{"formula": "ZrCo2", "sg": "Fd-3m", "case": "+1.5% (001) biaxial strain", "xc": "DFT (PBEsol)", "electronic density of states near the Fermi level (within about 0.2 eV) [states/eV per atom]": 1.278, "strain-induced change in total energy [meV per atom]": 5.536, "average in-plane stress (tensile positive) [GPa]": 4.502}
{"formula": "TaWSSe3", "sg": "P3m1", "case": "+0.75% (0001) biaxial strain", "xc": "DFT (PBE)", "electronic density of states near the Fermi level (within about 0.2 eV) [states/eV per atom]": 0.441}
{"formula": "K2AgCoF6", "sg": "Fm-3m", "xc": "DFT (r2SCAN)", "remark": "doubtful: the average over energy may be far from the value at the Fermi level itself, and can even change the other way", "electronic density of states near the Fermi level (within about 0.2 eV) [states/eV per atom]": 0.993}
{"formula": "Ge2Ga2Te5", "sg": "P-3m1", "xc": "rVV10", "electronic density of states near the Fermi level (within about 0.2 eV) [states/eV per atom]": 0.440}